r2SCAN molecular dynamics run on (100)-oriented Si slab with a 2×1 reconstruction and every dimer atom singly terminated by F, one impact of a neutral 15 eV Ar atom, incident along the normal, aimed at a point 0.1 Å from the highest atom, which is F, on a line that passes 0.11 Å from F 1.5 Å above the top and 0.60 Å from Si at the top, slab at 0 K, depths below the host's highest atom, negative above it (remark: the total energy wasn't well conserved; one trajectory, not a mean) finished: substrate kinetic energy E_k at 441.6 fs = 3.53 eV, substrate kinetic energy E_k at 525.6 fs = 3.37 eV
r2SCAN molecular dynamics run on (0001) plane of graphite, one impact of a neutral 56 eV Ar atom, 0° off-normal, 0 K slab, initial line of flight 0.70 and 0.72 Å from two C atoms of the top layer, depth z positive into the slab from the outermost host atom (remark: the total energy wasn't well conserved; one trajectory, not a mean) finished: substrate kinetic energy E_k at 27.4 fs = 20.97 eV, substrate kinetic energy E_k at 38.1 fs = 13.96 eV, substrate kinetic energy E_k at 149.8 fs = 28.48 eV, substrate kinetic energy E_k at 326.8 fs = 24.00 eV, substrate kinetic energy E_k at 480.6 fs = 19.64 eV, substrate kinetic energy E_k at 693.3 fs = 24.52 eV
r2SCAN molecular dynamics run on bare W(100), one impact of a neutral 8 eV He atom, incident along the normal, on a line that passes 1.18 Å from W at the top and 1.79 Å from W at the top, slab at 0 K, depths below the host's highest atom, negative above it (remark: one trajectory, not a mean) finished: substrate kinetic energy E_k at 0.7 fs = 0.00 eV, substrate kinetic energy E_k at 4 fs = 0.00 eV, substrate kinetic energy E_k at 7.4 fs = 0.00 eV, substrate kinetic energy E_k at 10.8 fs = 0.00 eV, substrate kinetic energy E_k at 14.9 fs = 0.04 eV, substrate kinetic energy E_k at 20.1 fs = 0.21 eV
r2SCAN molecular dynamics run on HfO2(-111) (monoclinic, clean surface), one impact of a neutral 25 eV H atom, projectile launched perpendicular to the surface, aimed to miss oxygen 1.2 Å deep by 0.80 Å and hafnium 1.2 Å deep by 1.59 Å, 0 K substrate, depths taken from the highest host atom, negative above it (remark: one trajectory, not a mean) finished: substrate kinetic energy E_k at 5.7 fs = 0.08 eV, substrate kinetic energy E_k at 6.7 fs = 0.10 eV, substrate kinetic energy E_k at 13.3 fs = 0.10 eV, substrate kinetic energy E_k at 16 fs = 0.40 eV, substrate kinetic energy E_k at 19.3 fs = 0.89 eV, substrate kinetic energy E_k at 25 fs = 0.61 eV
r2SCAN molecular dynamics run on pristine Pt(111), one impact of a neutral 6.8 eV Xe atom, 45° off-normal incidence, aimed along a line 1.08 Å from one top-layer Pt atom and 1.87 Å from another, substrate temperature 0 K, depths relative to the highest substrate atom, negative above it (remark: one trajectory, not a mean) finished: substrate kinetic energy E_k at 129.6 fs = 0.92 eV, substrate kinetic energy E_k at 135.6 fs = 1.24 eV, substrate kinetic energy E_k at 193.4 fs = 1.14 eV, substrate kinetic energy E_k at 247.1 fs = 0.74 eV, substrate kinetic energy E_k at 273.9 fs = 0.87 eV, substrate kinetic energy E_k at 327.8 fs = 1.38 eV
r2SCAN molecular dynamics run on ML MoS2, one impact of a neutral 25 eV He atom, 0° off-normal, 0 K slab, initial line of flight 1.44 and 1.89 Å from two S atoms of the top layer, depth z positive into the slab from the outermost host atom (remark: one trajectory, not a mean) finished: substrate kinetic energy E_k at 10.3 fs = 0.27 eV, substrate kinetic energy E_k at 12.5 fs = 0.35 eV, substrate kinetic energy E_k at 17 fs = 0.40 eV, substrate kinetic energy E_k at 21.3 fs = 0.49 eV, substrate kinetic energy E_k at 23.2 fs = 0.49 eV, substrate kinetic energy E_k at 27.1 fs = 0.38 eV
r2SCAN molecular dynamics run on restructured a-Si3N4 with NH2 and NH, one impact of a neutral 25 eV Ar atom, projectile launched perpendicular to the surface, aimed to miss nitrogen 4.2 Å deep by 1.12 Å and silicon 5.2 Å deep by 0.41 Å, 0 K substrate, depths taken from the highest host atom, negative above it (remark: the total energy wasn't well conserved; one trajectory, not a mean; a learned potential made the glass) finished: substrate kinetic energy E_k at 274.4 fs = 5.29 eV
r2SCAN molecular dynamics run on rearranged form of amorphous SiO2 with F, one impact of a neutral 5 eV F atom, incident along the normal, aimed at a point 0.1 Å from the highest Si atom, on a line that passes 0.89 Å from F 0.8 Å above the top and 0.10 Å from Si 0.4 Å below the top, slab at 0 K, depths below the host's highest atom, negative above it (remark: one trajectory, not a mean; a learned potential made the glass) finished: substrate kinetic energy E_k at 1.3 fs = 0.00 eV, substrate kinetic energy E_k at 10.1 fs = 0.00 eV, substrate kinetic energy E_k at 19 fs = 0.04 eV, substrate kinetic energy E_k at 24.8 fs = 0.64 eV, substrate kinetic energy E_k at 32.3 fs = 2.46 eV, substrate kinetic energy E_k at 47 fs = 2.39 eV
r2SCAN molecular dynamics run on pristine Mo(110), one impact of a neutral 25 eV F atom, perpendicular impact on a slab at 0 K, lateral offsets of 0.87 Å from an uppermost Mo and 0.84 Å from Mo lying 2.1 Å below the top, depth positive below the highest host atom (remark: one trajectory, not a mean) finished: substrate kinetic energy E_k at 0.5 fs = 0.00 eV, substrate kinetic energy E_k at 4.3 fs = 0.00 eV, substrate kinetic energy E_k at 7.9 fs = 0.01 eV, substrate kinetic energy E_k at 11.8 fs = 0.25 eV, substrate kinetic energy E_k at 13.2 fs = 1.21 eV, substrate kinetic energy E_k at 17 fs = 6.07 eV
r2SCAN molecular dynamics run on pristine Cu(111), one impact of a neutral 75 eV Ar atom, perpendicular incidence, nominal impact point 0.1 Å from the topmost Cu, incidence axis 0.10 Å from Cu in the top layer and 1.36 Å from Cu 2.1 Å below that layer, T_s = 0 K, depth zero at the host's topmost atom and increasing into the bulk (remark: the pseudopotentials make the closest collision's repulsion too high; one trajectory, not a mean) finished: substrate kinetic energy E_k at 24.4 fs = 60.25 eV, substrate kinetic energy E_k at 35.3 fs = 51.64 eV, substrate kinetic energy E_k at 46.5 fs = 46.27 eV, substrate kinetic energy E_k at 58.3 fs = 43.89 eV, substrate kinetic energy E_k at 69 fs = 39.21 eV, substrate kinetic energy E_k at 80 fs = 35.90 eV
r2SCAN molecular dynamics run on pristine Ru(0001), one impact of a neutral 25 eV H atom, perpendicular incidence, nominal impact point 0.1 Å from the topmost Ru, incidence axis 0.10 Å from Ru in the top layer and 1.48 Å from Ru 2.0 Å below that layer, T_s = 0 K, depth zero at the host's topmost atom and increasing into the bulk (remark: the pseudopotentials make the closest collision's repulsion too high; one trajectory, not a mean; leaves out the loss to the electrons, which may be larger) finished: substrate kinetic energy E_k at 0.1 fs = 0.00 eV, substrate kinetic energy E_k at 1 fs = 0.00 eV, substrate kinetic energy E_k at 1.9 fs = 0.00 eV, substrate kinetic energy E_k at 2.8 fs = 0.01 eV, substrate kinetic energy E_k at 3.3 fs = 0.22 eV, substrate kinetic energy E_k at 4.4 fs = 0.95 eV